DFT results

We ran GGA-PBEsol on LaNi₂Ga(101̄0) [P6₃/mmc] (3.6 Å film) and found that its surface energy per unit area is 1.63 J/m^2.
When Co₂Hf₃Si₄(110) [C2/m] (14.2 Å film) is calculated with HSE03 (remark: doubtful: it includes the strain energy of another functional's geometry), the surface energy per unit area is 2.10 J/m^2.
We ran r²SCAN+D3(BJ) on ordered Cs₀.₂Rb₀.₈Br(100) [I4/mmm] (9.8 Å film) and found that its surface energy per unit area is 0.26 J/m^2.
When BaBi₂O₆(112̄0) [P3̄1m] (8.4 Å film) is calculated with r²SCAN+D4, the surface energy per unit area is 1.07 J/m^2.
We ran r²SCAN on Ta₂NbP₃(101̄0) [R32] (9.9 Å film) and found that its surface energy per unit area is 2.64 J/m^2.
When Ba₂HgSb₂(100) [Cmc2₁] (7.3 Å film) is calculated with r²SCAN+SOC (remark: doubtful: it includes the strain energy of another functional's geometry), the surface energy per unit area is 0.57 J/m^2.
When the (001) surface of Hf8Al [I4/mmm] (6.4 Å film) is calculated with optB88-vdW (remark: doubtful: it includes the strain energy of another functional's geometry), the surface energy per unit area is 1.92 J/m^2.
We ran EAM (force field) on FePt₂(101̄0) [P6̄2m] (12.7 Å film) and found that its surface energy per unit area is 2.41 J/m^2.
When the (010) surface of Sc4BBr3Cl2 [C2/m] (3.6 Å film) is calculated with GGA-PBEsol, the surface energy per unit area is 0.77 J/m^2.
When Ti₂V₂CN₃(112̄0) [R3̄m] (7.4 Å film) is calculated with r²SCAN, the surface energy per unit area is 2.76 J/m^2.
We ran SevenNet-0 (machine-learned potential) on the (100) surface of SrIrGe3 [I4mm] (6.7 Å film) and found that its surface energy per unit area is 0.62 J/m^2.
When LaCoPdSb₂(110) [P4/nmm] (9.0 Å film) is calculated with GGA-PBEsol, the surface energy per unit area is 1.08 J/m^2.
We ran HISS on the (100) surface of GdTe2 [P4/nmm] (8.8 Å film) (remark: doubtful: it includes the strain energy of another functional's geometry) and found that its surface energy per unit area is 0.42 J/m^2.
We ran vdW-DF3-opt1 on scandium(III) sulfide(010) [Fddd] (5.1 Å film) (remark: doubtful: it includes the strain energy of another functional's geometry) and found that its surface energy per unit area is 0.67 J/m^2.
When Ba₃Au₂Ge₄(110) [C2/m] (8.3 Å film) is calculated with GGA-PBEsol, the surface energy per unit area is 0.72 J/m^2.
When BaZn₂AlGe(100) [I4mm] (6.7 Å film) is calculated with LDA (remark: doubtful: it includes the strain energy of another functional's geometry), the surface energy per unit area is 1.15 J/m^2.
We ran GGA-PBEsol on SrGeV₂O₈(100) [C2/m] (8.4 Å film) and found that its surface energy per unit area is 1.75 J/m^2.
We ran r²SCAN on Pt₄Ag(101̄1) [R3̄m] (4.8 Å film) and found that its surface energy per unit area is 1.74 J/m^2.
When TaNb₃Mo(100) [P1̄] (10.3 Å film) is calculated with HISS+SOC (remark: doubtful: it includes the strain energy of another functional's geometry), the surface energy per unit area is 2.77 J/m^2.
We ran vdW-DF2 on the (100) surface of Sc3CAs [Cmcm] (3.5 Å film) (remark: doubtful: it includes the strain energy of another functional's geometry) and found that its surface energy per unit area is 1.27 J/m^2.
We ran GGA-PBEsol on CoNi₂Ga₆(101̄0) [P3̄m1] (10.4 Å film) and found that its surface energy per unit area is 1.56 J/m^2.
We ran SCAN on tetragonal thallium monosulfide(101) [I4/mcm] (10.2 Å film) (remark: doubtful: it includes the strain energy of another functional's geometry) and found that its surface energy per unit area is 0.31 J/m^2.
We ran HSE06 on the (100) surface of RbK2PtO4 [I-4m2] (12.7 Å film) (remark: doubtful: it includes the strain energy of another functional's geometry) and found that its surface energy per unit area is 0.43 J/m^2.
When La₃RhPt₂In₃(101̄0) [P6̄2m] (19.9 Å film) is calculated with r²SCAN+SOC (remark: doubtful: it includes the strain energy of another functional's geometry), the surface energy per unit area is 1.17 J/m^2.
When the (11-20) surface of InAlPSb [P3m1] (4.2 Å film) is calculated with GGA-PBEsol, the surface energy per unit area is 0.49 J/m^2.
When Sr₂CaO₃(101̄0) [P3̄m1] (9.2 Å film) is calculated with HSE06, the surface energy per unit area is 1.62 J/m^2.
We ran r²SCAN on CsCdInP₂(100) [C2/m] (6.8 Å film) and found that its surface energy per unit area is 0.28 J/m^2.
We ran PET-OMAD-S+D3(BJ) (machine-learned potential) on ordered Ga₀.₄Al₀.₆P(100) [C2] (17.3 Å film) and found that its surface energy per unit area is 1.79 J/m^2.
When ZrMoGe(001) [Pnma] (12.4 Å film) is calculated with PET-OMat-S (machine-learned potential), the surface energy per unit area is 2.06 J/m^2.
When LaPdSb₂(100) [P4/nmm] (4.5 Å film) is calculated with HSE06 (remark: doubtful: it includes the strain energy of another functional's geometry), the surface energy per unit area is 0.78 J/m^2.
We ran r²SCAN on ordered Hf₀.₅Zr₀.₅As₀.₅P₀.₅(112̄0) [P6̄m2] (5.5 Å film) and found that its surface energy per unit area is 1.74 J/m^2.
We ran BLYP on Pd₈Au₂Te(100) [C2/m] (13.7 Å film) (remark: doubtful: it includes the strain energy of another functional's geometry) and found that its surface energy per unit area is 0.99 J/m^2.